First-principles data

Compound; Space group; Method; Result
Na6HgBr6Cl2; Fm-3m; r2SCAN+rVV10; electron effective mass 0.48 m_0
PuTl2Br6; P-31m; r2SCAN+rVV10; E_form -1.29 eV/atom